Simulation summary

* SrCo$_{2}$Ga$_{2}$ (I4/mmm): MS2 electronic DOS in a window of about ±0.2 eV centered on the Fermi energy 0.412 states/eV per atom